Simulation summary

| Crystal | Space group | Functional | Result |
|---|---|---|---|
| PaHCl | R-3m | r²SCAN+rVV10 | maximum ρλ over the transport axes 575 ×10⁻¹⁶ Ω m²; degree of transport spin polarisation -2 % |
| ZrGaAl6 | Cmmm | r2SCAN | cell volume per atom 16.9 Å3/atom |
| Ti5VPd4 | P4/mmm | r2SCAN | local magnetic moment on V 0.08 μB |
| RbScPuCl6 | P-31c | r²SCAN+rVV10 | effective mass of electrons 22.00 m0 |